compound	space group	method	result
YIrP	I41md	r²SCAN	principal EFG component Vzz at the Ir site 34.5 ×10²¹ V/m²; EFG asymmetry (Ir) 0.38; unsigned quadrupole coupling constant (QCC) of Ir 681 MHz; maximum iridium nuclear quadrupole resonance (NQR) frequency 349 MHz
Ni5Rh4Ir	C2/m	r²SCAN	principal EFG component Vzz at the Ir site -3.05 ×10²¹ V/m²; EFG asymmetry (Ir) 0.80; unsigned quadrupole coupling constant (QCC) of Ir 60.2 MHz; maximum iridium nuclear quadrupole resonance (NQR) frequency 33.1 MHz
MgAu4Zn2	No. 139	r²SCAN	principal EFG component Vzz at the Au site 23.7 ×10²¹ V/m²; EFG asymmetry (Au) 0.83
Rh7Ir4Pt	No. 2	r²SCAN	principal EFG component Vzz at the Pt site 1.12 ×10²¹ V/m²; EFG asymmetry (Pt) 0.82
Eu2Pt2In	No. 15	r²SCAN	principal EFG component Vzz at the Pt site 28.3 ×10²¹ V/m²; EFG asymmetry (Pt) 0.66
KHg2F6	C2/m	r²SCAN+rVV10	principal EFG component Vzz at the Hg site -25.4 ×10²¹ V/m²; EFG asymmetry (Hg) 0.58
Mg5Hg3	P63/mcm	r²SCAN	principal EFG component Vzz at the Hg site 13.9 ×10²¹ V/m²; EFG asymmetry (Hg) 0.01; unsigned quadrupole coupling constant (QCC) of Hg 130 MHz; maximum mercury nuclear quadrupole resonance (NQR) frequency 65.1 MHz
IrPtBi6	No. 12	r²SCAN+rVV10	principal EFG component Vzz at the Ir site -1.12 ×10²¹ V/m²; EFG asymmetry (Ir) 0.94; unsigned quadrupole coupling constant (QCC) of Ir 22.0 MHz; maximum iridium nuclear quadrupole resonance (NQR) frequency 12.5 MHz; principal EFG component Vzz at the Pt site 0.91 ×10²¹ V/m²; EFG asymmetry (Pt) 0.28
Y5AuGa2	No. 140	r²SCAN	principal EFG component Vzz at the Au site -6.35 ×10²¹ V/m²; EFG asymmetry (Au) 0.00; unsigned quadrupole coupling constant (QCC) of Au 84.0 MHz; maximum gold nuclear quadrupole resonance (NQR) frequency 42.0 MHz
BaAu2F12	No. 115	r²SCAN+rVV10	principal EFG component Vzz at the Au site -5.20 ×10²¹ V/m²; EFG asymmetry (Au) 0.29
BaCeAuTeSe2	No. 63	r²SCAN+rVV10	principal EFG component Vzz at the Au site 5.67 ×10²¹ V/m²; EFG asymmetry (Au) 0.89
Na2GeIr2S6	No. 12	r²SCAN	principal EFG component Vzz at the Ir site 7.78 ×10²¹ V/m²; EFG asymmetry (Ir) 0.29; unsigned quadrupole coupling constant (QCC) of Ir 153 MHz; maximum iridium nuclear quadrupole resonance (NQR) frequency 77.8 MHz
La2Mg4FePt	No. 38	r²SCAN	principal EFG component Vzz at the Pt site 31.0 ×10²¹ V/m²; EFG asymmetry (Pt) 0.41
LaRhIrAs2	No. 129	r²SCAN	principal EFG component Vzz at the Ir site -4.81 ×10²¹ V/m²; EFG asymmetry (Ir) 0.00; unsigned quadrupole coupling constant (QCC) of Ir 94.8 MHz; maximum iridium nuclear quadrupole resonance (NQR) frequency 47.4 MHz
Y3Au2Ga9	Immm	r²SCAN	principal EFG component Vzz at the Au site -3.36 ×10²¹ V/m²; EFG asymmetry (Au) 0.33; unsigned quadrupole coupling constant (QCC) of Au 44.4 MHz; maximum gold nuclear quadrupole resonance (NQR) frequency 22.6 MHz
Fe4NiIr	No. 11	r²SCAN	principal EFG component Vzz at the Ir site 2.76 ×10²¹ V/m²; EFG asymmetry (Ir) 0.46
PtCu2Zn3	P-3m1	r²SCAN	principal EFG component Vzz at the Pt site -2.59 ×10²¹ V/m²; EFG asymmetry (Pt) 0.00
Rb12Au6O	R-3	r²SCAN	principal EFG component Vzz at the Au site -4.65 ×10²¹ V/m²; EFG asymmetry (Au) 0.30; unsigned quadrupole coupling constant (QCC) of Au 61.4 MHz; maximum gold nuclear quadrupole resonance (NQR) frequency 31.2 MHz
YPdAu2	No. 69	r²SCAN	principal EFG component Vzz at the Au site -7.96 ×10²¹ V/m²; EFG asymmetry (Au) 0.40; unsigned quadrupole coupling constant (QCC) of Au 105 MHz; maximum gold nuclear quadrupole resonance (NQR) frequency 54.0 MHz
Rh2PtIn3	No. 164	r²SCAN	principal EFG component Vzz at the Pt site 0.99 ×10²¹ V/m²; EFG asymmetry (Pt) 0.00
La2Pd3AuSi4	P-4m2	r²SCAN	principal EFG component Vzz at the Au site -8.30 ×10²¹ V/m²; EFG asymmetry (Au) 0.00
VNiRuPt	No. 47	r²SCAN	principal EFG component Vzz at the Pt site 12.3 ×10²¹ V/m²; EFG asymmetry (Pt) 0.29
MgPt2Sn2	C2/m	r²SCAN	principal EFG component Vzz at the Pt site -22.5 ×10²¹ V/m²; EFG asymmetry (Pt) 0.23
ScIr4Al3	P4/mmm	r²SCAN	principal EFG component Vzz at the Ir site -3.17 ×10²¹ V/m²; EFG asymmetry (Ir) 0.31